Relaxed structures from a DFT study of interstitial Pd at the 30° Shockley partial in Ge (Fd-3m)

They can include metastable forms and reference structures, such as a clean host or a free molecule. Learned potentials proposed many of the starting structures, and made any amorphous part.

The defect in the perfect supercell (Ge576Pd), relaxed in r2SCAN:
577
Lattice="20.8635 -19.6703 0 20.8635 19.6703 0 0 0 16.0607" pbc="T T T"
Ge 20.865 -17.21 0.001
Ge 23.183 -16.392 0.001
Ge 16.228 -13.932 0.001
Ge 23.182 -13.934 0.001
Ge 18.546 -13.113 0.001
Ge 25.499 -13.115 0.001
Ge 11.591 -10.652 0.001
Ge 18.546 -10.655 0.001
Ge 25.497 -10.657 0.002
Ge 13.909 -9.833 0.001
Ge 20.864 -9.836 0
Ge 27.813 -9.838 0.002
Ge 13.91 -7.376 0
Ge 20.866 -7.378 -0.001
Ge 27.804 -7.379 0.006
Ge 9.275 -6.556 0
Ge 16.227 -6.557 0
Ge 23.184 -6.557 -0.001
Ge 30.117 -6.563 0.012
Ge 9.274 -4.098 0
Ge 16.226 -4.099 0
Ge 23.175 -4.099 0.003
Ge 30.11 -4.104 0.003
Ge 37.103 -4.089 0.005
Ge 4.636 -3.277 0
Ge 11.591 -3.279 0
Ge 18.544 -3.281 0
Ge 25.489 -3.277 0.005
Ge 32.415 -3.268 0.031
Ge 4.637 -0.819 0
Ge 11.592 -0.821 0.001
Ge 18.546 -0.824 0
Ge 25.498 -0.819 0.001
Ge 32.448 -0.81 0.009
Ge 39.414 -0.817 0.002
Ge 0.004 0.002 0.002
Ge 6.955 -0.001 0.001
Ge 13.91 -0.003 0.001
Ge 20.863 -0.001 0
Ge 27.816 0.006 0.003
Ge 34.77 0.003 0.002
Ge 6.955 2.458 0.001
Ge 13.911 2.455 0.001
Ge 20.864 2.457 0
Ge 27.816 2.464 0.002
Ge 34.772 2.461 0.002
Ge 9.273 3.276 0.001
Ge 16.23 3.27 0.002
Ge 23.182 3.279 0
Ge 30.131 3.293 0.006
Ge 37.091 3.28 0.001
Ge 9.274 5.734 0.001
Ge 16.232 5.726 0.003
Ge 23.183 5.737 0
Ge 30.134 5.748 0.003
Ge 11.594 6.551 0.003
Ge 18.547 6.553 0.001
Ge 25.5 6.559 0
Ge 32.454 6.561 0.001
Ge 11.592 9.009 0.004
Ge 18.548 9.012 0
Ge 25.501 9.017 0
Ge 13.92 9.808 0.01
Ge 20.866 9.834 0
Ge 27.818 9.839 0
Ge 20.872 12.293 0.002
Ge 27.821 12.296 0
Ge 16.27 13.122 0.006
Ge 23.188 13.114 0.001
Ge 23.182 15.573 -0.001
Ge 18.556 16.394 0.005
Ge 13.977 12.262 0.076
Ge 19.704 -16.392 2.008
Ge 19.704 -13.934 2.009
Ge 26.66 -13.934 2.008
Ge 15.068 -13.112 2.008
Ge 22.022 -13.114 2.009
Ge 15.068 -10.654 2.008
Ge 22.021 -10.656 2.009
Ge 28.977 -10.656 2.008
Ge 10.432 -9.832 2.008
Ge 17.386 -9.835 2.008
Ge 24.338 -9.836 2.009
Ge 10.434 -7.375 2.008
Ge 17.386 -7.377 2.007
Ge 24.334 -7.378 2.011
Ge 31.295 -7.379 2.01
Ge 12.751 -6.556 2.008
Ge 19.704 -6.558 2.006
Ge 26.649 -6.557 2.013
Ge 33.614 -6.554 2.022
Ge 5.797 -4.096 2.007
Ge 12.75 -4.099 2.008
Ge 19.701 -4.101 2.008
Ge 26.649 -4.098 2.011
Ge 33.609 -4.095 2.012
Ge 8.115 -3.278 2.007
Ge 15.067 -3.28 2.008
Ge 22.016 -3.279 2.009
Ge 28.965 -3.277 2.014
Ge 35.93 -3.277 2.008
Ge 1.162 -0.819 2.009
Ge 8.115 -0.82 2.008
Ge 15.069 -0.823 2.008
Ge 22.021 -0.821 2.008
Ge 28.974 -0.817 2.009
Ge 35.931 -0.818 2.009
Ge 3.48 0.001 2.009
Ge 10.433 -0.002 2.008
Ge 17.388 -0.007 2.008
Ge 24.339 0.002 2.008
Ge 31.29 0.013 2.013
Ge 38.25 0.001 2.008
Ge 17.39 2.45 2.008
Ge 3.479 2.459 2.009
Ge 10.433 2.456 2.008
Ge 24.34 2.46 2.008
Ge 31.291 2.469 2.011
Ge 38.25 2.459 2.008
Ge 5.796 3.278 2.008
Ge 12.752 3.273 2.009
Ge 19.706 3.275 2.008
Ge 26.657 3.282 2.009
Ge 33.612 3.282 2.009
Ge 12.753 5.73 2.01
Ge 19.708 5.734 2.008
Ge 26.658 5.741 2.009
Ge 33.613 5.74 2.008
Ge 15.075 6.541 2.013
Ge 8.114 6.555 2.008
Ge 22.024 6.556 2.008
Ge 28.974 6.566 2.01
Ge 15.077 8.996 2.017
Ge 22.026 9.014 2.007
Ge 28.976 9.022 2.009
Ge 10.432 9.832 2.01
Ge 17.391 9.831 2.01
Ge 24.343 9.836 2.007
Ge 17.406 12.291 2.017
Ge 24.348 12.294 2.007
Ge 19.72 13.114 2.013
Ge 26.664 13.116 2.007
Ge 19.712 15.572 2.011
Ge 22.028 16.393 2.01
Ge 20.864 -17.212 4.016
Ge 23.182 -16.392 4.016
Ge 16.227 -13.933 4.016
Ge 23.182 -13.934 4.016
Ge 18.544 -13.114 4.016
Ge 25.5 -13.114 4.016
Ge 11.591 -10.652 4.016
Ge 18.544 -10.656 4.016
Ge 25.499 -10.655 4.016
Ge 13.909 -9.834 4.016
Ge 20.861 -9.836 4.016
Ge 27.817 -9.835 4.016
Ge 13.91 -7.376 4.016
Ge 20.858 -7.378 4.016
Ge 27.817 -7.377 4.016
Ge 9.275 -6.555 4.016
Ge 16.228 -6.558 4.016
Ge 23.173 -6.557 4.016
Ge 30.136 -6.557 4.016
Ge 9.273 -4.098 4.016
Ge 16.225 -4.1 4.016
Ge 23.174 -4.099 4.016
Ge 30.134 -4.097 4.016
Ge 37.09 -4.098 4.016
Ge 4.641 -3.277 4.016
Ge 11.591 -3.279 4.016
Ge 18.543 -3.282 4.016
Ge 25.489 -3.277 4.016
Ge 32.453 -3.274 4.016
Ge 4.639 -0.819 4.016
Ge 11.592 -0.822 4.016
Ge 18.546 -0.825 4.016
Ge 25.497 -0.818 4.016
Ge 32.451 -0.814 4.016
Ge 39.41 -0.82 4.016
Ge 0.001 0 4.016
Ge 6.957 0 4.016
Ge 13.91 -0.004 4.016
Ge 20.863 -0.001 4.016
Ge 27.814 0.003 4.016
Ge 34.771 0.002 4.016
Ge 6.956 2.458 4.016
Ge 13.911 2.453 4.016
Ge 20.864 2.457 4.016
Ge 27.816 2.462 4.016
Ge 34.772 2.461 4.016
Ge 9.274 3.277 4.016
Ge 16.232 3.266 4.016
Ge 23.181 3.279 4.016
Ge 30.131 3.29 4.016
Ge 37.09 3.279 4.016
Ge 9.274 5.735 4.016
Ge 16.235 5.721 4.016
Ge 23.183 5.737 4.016
Ge 30.134 5.746 4.016
Ge 11.593 6.553 4.016
Ge 18.549 6.552 4.016
Ge 25.499 6.56 4.016
Ge 32.454 6.56 4.016
Ge 11.593 9.011 4.016
Ge 18.552 9.011 4.016
Ge 25.501 9.018 4.016
Ge 13.912 9.828 4.016
Ge 20.869 9.833 4.016
Ge 27.817 9.841 4.016
Ge 13.914 12.288 4.016
Ge 20.88 12.292 4.016
Ge 27.821 12.298 4.016
Ge 16.232 13.113 4.016
Ge 23.194 13.115 4.016
Ge 23.189 15.573 4.016
Ge 18.547 16.392 4.016
Ge 19.704 -16.392 6.023
Ge 19.704 -13.934 6.023
Ge 26.66 -13.934 6.023
Ge 15.068 -13.112 6.023
Ge 22.022 -13.114 6.023
Ge 15.068 -10.654 6.023
Ge 22.021 -10.656 6.023
Ge 28.977 -10.656 6.023
Ge 10.432 -9.832 6.023
Ge 17.386 -9.835 6.024
Ge 24.338 -9.836 6.022
Ge 10.434 -7.375 6.023
Ge 17.386 -7.377 6.024
Ge 24.334 -7.378 6.02
Ge 31.295 -7.379 6.022
Ge 12.751 -6.556 6.023
Ge 19.704 -6.559 6.025
Ge 26.649 -6.557 6.019
Ge 33.613 -6.554 6.009
Ge 5.797 -4.097 6.025
Ge 12.75 -4.099 6.024
Ge 19.7 -4.101 6.023
Ge 26.649 -4.098 6.02
Ge 33.609 -4.095 6.02
Ge 8.115 -3.278 6.024
Ge 15.067 -3.28 6.024
Ge 22.016 -3.279 6.023
Ge 28.965 -3.277 6.018
Ge 35.93 -3.277 6.023
Ge 1.162 -0.819 6.022
Ge 8.115 -0.82 6.024
Ge 15.069 -0.823 6.024
Ge 22.021 -0.821 6.023
Ge 28.975 -0.817 6.022
Ge 35.931 -0.818 6.023
Ge 3.48 0.001 6.023
Ge 10.433 -0.002 6.023
Ge 17.388 -0.007 6.024
Ge 24.339 0.002 6.023
Ge 31.29 0.012 6.019
Ge 38.25 0.001 6.023
Ge 17.39 2.45 6.024
Ge 3.479 2.459 6.023
Ge 10.433 2.456 6.023
Ge 24.34 2.46 6.023
Ge 31.291 2.469 6.02
Ge 38.25 2.459 6.023
Ge 5.797 3.278 6.023
Ge 12.752 3.273 6.023
Ge 19.706 3.275 6.024
Ge 26.656 3.282 6.022
Ge 33.612 3.282 6.022
Ge 12.753 5.731 6.022
Ge 19.708 5.734 6.024
Ge 26.658 5.741 6.023
Ge 33.613 5.74 6.023
Ge 15.075 6.541 6.019
Ge 8.114 6.555 6.023
Ge 22.024 6.556 6.024
Ge 28.974 6.566 6.022
Ge 15.077 8.996 6.015
Ge 22.026 9.014 6.024
Ge 28.976 9.022 6.023
Ge 10.432 9.832 6.022
Ge 17.391 9.831 6.022
Ge 24.343 9.836 6.024
Ge 17.406 12.291 6.014
Ge 24.348 12.294 6.024
Ge 19.72 13.114 6.018
Ge 26.664 13.116 6.024
Ge 19.712 15.572 6.02
Ge 22.028 16.393 6.021
Ge 20.865 -17.21 8.03
Ge 23.183 -16.392 8.03
Ge 16.228 -13.932 8.031
Ge 23.182 -13.934 8.03
Ge 18.546 -13.113 8.031
Ge 25.499 -13.115 8.03
Ge 11.591 -10.652 8.031
Ge 18.546 -10.655 8.031
Ge 25.497 -10.657 8.03
Ge 13.909 -9.833 8.031
Ge 20.864 -9.836 8.031
Ge 27.813 -9.838 8.029
Ge 13.91 -7.376 8.031
Ge 20.866 -7.378 8.032
Ge 27.804 -7.379 8.025
Ge 9.275 -6.556 8.031
Ge 16.227 -6.557 8.031
Ge 23.184 -6.557 8.033
Ge 30.117 -6.563 8.019
Ge 9.274 -4.098 8.031
Ge 16.226 -4.099 8.031
Ge 23.175 -4.099 8.029
Ge 30.11 -4.104 8.028
Ge 37.103 -4.089 8.026
Ge 4.636 -3.277 8.032
Ge 11.591 -3.279 8.031
Ge 18.544 -3.281 8.032
Ge 25.489 -3.277 8.027
Ge 32.415 -3.267 8.001
Ge 4.637 -0.819 8.031
Ge 11.592 -0.821 8.031
Ge 18.546 -0.824 8.032
Ge 25.498 -0.819 8.03
Ge 32.448 -0.81 8.023
Ge 39.414 -0.817 8.029
Ge 0.004 0.002 8.03
Ge 6.955 -0.001 8.031
Ge 13.91 -0.003 8.031
Ge 20.863 -0.001 8.031
Ge 27.816 0.006 8.029
Ge 34.77 0.003 8.029
Ge 6.955 2.458 8.031
Ge 13.911 2.455 8.031
Ge 20.864 2.457 8.031
Ge 27.816 2.464 8.029
Ge 34.772 2.461 8.03
Ge 9.273 3.276 8.03
Ge 16.23 3.27 8.03
Ge 23.182 3.279 8.031
Ge 30.131 3.293 8.025
Ge 37.091 3.28 8.03
Ge 9.274 5.734 8.03
Ge 16.232 5.726 8.028
Ge 23.183 5.737 8.031
Ge 30.134 5.748 8.028
Ge 11.594 6.551 8.029
Ge 18.547 6.553 8.03
Ge 25.5 6.559 8.031
Ge 32.454 6.561 8.03
Ge 11.592 9.009 8.028
Ge 18.548 9.012 8.031
Ge 25.501 9.017 8.031
Ge 13.92 9.808 8.022
Ge 20.866 9.834 8.031
Ge 27.818 9.839 8.031
Ge 13.977 12.262 7.955
Ge 20.873 12.293 8.029
Ge 27.821 12.296 8.032
Ge 16.27 13.122 8.025
Ge 23.188 13.114 8.03
Ge 23.182 15.573 8.032
Ge 18.556 16.394 8.027
Ge 33.638 -6.629 9.907
Ge 19.708 -16.388 10.038
Ge 19.707 -13.93 10.038
Ge 26.655 -13.939 10.038
Ge 15.069 -13.11 10.038
Ge 22.025 -13.112 10.038
Ge 15.069 -10.653 10.038
Ge 22.024 -10.654 10.039
Ge 28.967 -10.667 10.037
Ge 10.432 -9.833 10.039
Ge 17.387 -9.834 10.038
Ge 24.342 -9.835 10.039
Ge 10.433 -7.375 10.039
Ge 17.387 -7.377 10.038
Ge 24.346 -7.376 10.041
Ge 31.3 -7.399 10.001
Ge 12.751 -6.556 10.039
Ge 19.705 -6.558 10.039
Ge 26.666 -6.557 10.044
Ge 5.796 -4.097 10.039
Ge 12.75 -4.099 10.039
Ge 19.703 -4.1 10.039
Ge 26.644 -4.098 10.034
Ge 33.618 -4.053 9.967
Ge 8.114 -3.278 10.039
Ge 15.068 -3.28 10.039
Ge 22.02 -3.279 10.038
Ge 28.954 -3.272 10.033
Ge 35.936 -3.269 10.026
Ge 1.16 -0.82 10.039
Ge 8.114 -0.821 10.038
Ge 15.069 -0.822 10.039
Ge 22.022 -0.821 10.039
Ge 28.973 -0.813 10.037
Ge 35.944 -0.813 10.031
Ge 3.477 -0.001 10.039
Ge 10.432 -0.002 10.038
Ge 17.387 -0.004 10.039
Ge 24.34 0.001 10.038
Ge 31.287 0.024 10.023
Ge 38.258 0.008 10.037
Ge 3.476 2.456 10.038
Ge 10.432 2.456 10.038
Ge 17.388 2.453 10.039
Ge 24.341 2.459 10.039
Ge 31.289 2.479 10.032
Ge 38.254 2.465 10.038
Ge 5.793 3.274 10.038
Ge 12.751 3.274 10.038
Ge 19.705 3.276 10.039
Ge 26.658 3.281 10.038
Ge 33.613 3.284 10.037
Ge 12.752 5.732 10.038
Ge 19.706 5.734 10.039
Ge 26.659 5.74 10.039
Ge 33.614 5.742 10.038
Ge 8.108 6.548 10.038
Ge 15.073 6.543 10.035
Ge 22.023 6.556 10.039
Ge 28.976 6.562 10.038
Ge 15.072 8.999 10.037
Ge 22.024 9.015 10.039
Ge 28.977 9.02 10.039
Ge 10.418 9.817 10.031
Ge 17.387 9.831 10.039
Ge 24.342 9.836 10.039
Ge 17.404 12.29 10.042
Ge 24.345 12.294 10.038
Ge 19.717 13.113 10.036
Ge 26.662 13.116 10.039
Ge 19.702 15.572 10.041
Ge 22.021 16.392 10.04
Ge 20.864 -17.212 12.046
Ge 23.182 -16.392 12.046
Ge 16.232 -13.924 12.046
Ge 23.184 -13.932 12.046
Ge 18.549 -13.109 12.046
Ge 25.502 -13.112 12.046
Ge 11.592 -10.652 12.046
Ge 18.548 -10.652 12.046
Ge 25.504 -10.651 12.046
Ge 13.91 -9.834 12.046
Ge 20.865 -9.834 12.046
Ge 27.823 -9.828 12.046
Ge 13.91 -7.376 12.046
Ge 20.865 -7.377 12.046
Ge 27.856 -7.364 12.046
Ge 9.274 -6.556 12.046
Ge 16.228 -6.557 12.046
Ge 23.183 -6.557 12.046
Ge 30.196 -6.535 12.046
Pd 33.218 -5.466 12.046
Ge 9.273 -4.098 12.046
Ge 16.227 -4.099 12.046
Ge 23.177 -4.098 12.046
Ge 30.119 -4.057 12.046
Ge 37.067 -4.107 12.046
Ge 4.637 -3.278 12.046
Ge 11.591 -3.279 12.046
Ge 18.545 -3.281 12.046
Ge 25.493 -3.278 12.046
Ge 32.402 -3.134 12.047
Ge 4.636 -0.821 12.046
Ge 11.591 -0.821 12.046
Ge 18.546 -0.823 12.046
Ge 25.498 -0.819 12.046
Ge 39.408 -0.823 12.046
Ge 32.471 -0.712 12.046
Ge -0.001 -0.002 12.046
Ge 6.954 -0.002 12.046
Ge 13.909 -0.002 12.046
Ge 20.864 -0.001 12.046
Ge 27.815 0.005 12.046
Ge 34.808 0.023 12.046
Ge 6.953 2.455 12.046
Ge 13.91 2.455 12.046
Ge 20.864 2.457 12.046
Ge 27.817 2.463 12.046
Ge 34.782 2.477 12.046
Ge 9.271 3.272 12.046
Ge 16.229 3.272 12.046
Ge 23.182 3.279 12.046
Ge 30.133 3.287 12.046
Ge 37.099 3.29 12.046
Ge 9.268 5.728 12.046
Ge 16.23 5.729 12.046
Ge 23.183 5.737 12.046
Ge 30.135 5.744 12.046
Ge 11.586 6.545 12.046
Ge 18.547 6.553 12.046
Ge 25.5 6.559 12.046
Ge 32.455 6.56 12.046
Ge 11.569 9.001 12.046
Ge 18.548 9.012 12.046
Ge 25.501 9.017 12.046
Ge 13.893 9.786 12.046
Ge 20.865 9.835 12.046
Ge 27.818 9.838 12.046
Ge 13.955 12.221 12.045
Ge 20.872 12.293 12.046
Ge 27.82 12.296 12.046
Ge 16.238 13.101 12.046
Ge 23.187 13.114 12.046
Ge 23.183 15.572 12.046
Ge 18.528 16.386 12.046
Ge 26.666 -6.557 14.048
Ge 19.708 -16.388 14.054
Ge 19.707 -13.93 14.054
Ge 26.655 -13.939 14.054
Ge 15.069 -13.11 14.054
Ge 22.025 -13.112 14.054
Ge 15.069 -10.653 14.054
Ge 22.024 -10.654 14.054
Ge 28.967 -10.667 14.055
Ge 10.432 -9.833 14.054
Ge 17.387 -9.834 14.054
Ge 24.342 -9.835 14.053
Ge 10.433 -7.375 14.053
Ge 17.387 -7.377 14.054
Ge 24.346 -7.376 14.051
Ge 31.3 -7.399 14.092
Ge 12.751 -6.556 14.053
Ge 19.705 -6.558 14.053
Ge 5.796 -4.097 14.054
Ge 12.75 -4.099 14.053
Ge 19.703 -4.1 14.054
Ge 26.644 -4.098 14.058
Ge 33.618 -4.053 14.126
Ge 8.114 -3.278 14.054
Ge 15.068 -3.28 14.053
Ge 22.02 -3.279 14.054
Ge 28.954 -3.272 14.06
Ge 35.936 -3.269 14.066
Ge 1.16 -0.82 14.054
Ge 8.114 -0.821 14.054
Ge 15.069 -0.822 14.053
Ge 22.022 -0.821 14.054
Ge 28.973 -0.813 14.055
Ge 35.944 -0.813 14.061
Ge 3.477 -0.001 14.054
Ge 10.432 -0.002 14.054
Ge 17.387 -0.004 14.054
Ge 24.34 0.001 14.054
Ge 31.287 0.024 14.069
Ge 38.258 0.008 14.055
Ge 3.476 2.457 14.054
Ge 10.432 2.456 14.054
Ge 17.388 2.453 14.054
Ge 24.341 2.459 14.054
Ge 31.289 2.479 14.06
Ge 38.254 2.465 14.054
Ge 5.793 3.274 14.054
Ge 12.751 3.274 14.054
Ge 19.705 3.276 14.054
Ge 26.658 3.281 14.054
Ge 33.613 3.284 14.055
Ge 12.752 5.732 14.054
Ge 19.706 5.734 14.054
Ge 26.659 5.74 14.054
Ge 33.614 5.742 14.054
Ge 8.108 6.548 14.055
Ge 15.073 6.543 14.057
Ge 22.023 6.556 14.054
Ge 28.976 6.562 14.054
Ge 15.072 8.999 14.055
Ge 22.024 9.015 14.053
Ge 28.977 9.02 14.053
Ge 10.418 9.817 14.061
Ge 17.388 9.831 14.054
Ge 24.342 9.836 14.054
Ge 17.404 12.29 14.05
Ge 24.345 12.294 14.054
Ge 19.716 13.113 14.056
Ge 26.661 13.115 14.054
Ge 19.702 15.572 14.051
Ge 22.021 16.392 14.052
Ge 33.638 -6.63 14.185
